Computed values

formula  symmetry  theory  ΔH_f [eV per atom]  observed
CuBi2SbSe5  No. 62  r2SCAN+rVV10  -0.29  -
ZrSe2O6  No. 205  r2SCAN+rVV10  -1.80  ZrSe2O6 (phase not stated): formation enthalpy = -1609.5 kJ/mol (298.15 K, HF solution calorimetry)
BiSc3N  No. 221  DFT (PBEsol)  -1.12  -
KCuFeP2O8  No. 14  r2SCAN+U  -2.18  -
TaO2  No. 29  r2SCAN meta-GGA  -2.70  -
Ni4MnDy  No. 216  r2SCAN meta-GGA  -0.35  -
GaInCs2Te4  No. 15  r2SCAN+rVV10  -0.90  -
AlCo2Cu3O6  No. 12  r2SCAN+U  -1.50  -
La3Cu2O6  I4/mmm  r2SCAN meta-GGA  -2.72  -
TaB2  R-3m  DFT (PBEsol)  -0.72  TaB2 (hexagonal, P6/mmm): formation enthalpy = -209.3 kJ/mol
Nb3La3Sr2O14  No. 5  HSE06 hybrid DFT  -3.21  -
Bi4As4O11S  Pc  r2SCAN+D4  -1.28  -
Mg2Rh3Sb  R-3m  DFT (PBEsol)  -0.37  -
Sn2Pt2TeS  No. 4  r2SCAN+rVV10  -0.58  -
BiNd2N2  No. 139  r2SCAN+rVV10  -0.86  -
RbNaAl2Te4  P4/mcc  r2SCAN+rVV10  -0.88  -
Bi2InCsSb2  No. 62  r2SCAN meta-GGA  -0.32  -
Os3Sc14Te8  No. 128  r2SCAN+rVV10  -1.07  -
LaYO2(O2)  Cm  r2SCAN meta-GGA  -3.16  -
Mo2Si  No. 140  r2SCAN meta-GGA  -0.32  -
Rh2ScTmTe2  No. 122  r2SCAN+rVV10  -1.23  -
Ag3Mg4NaSb4  No. 215  r2SCAN+rVV10  -0.30  -
W3O13P2  No. 62  r2SCAN+rVV10  -2.35  -
MoNCl  No. 160  HSE06+D3  -0.16  -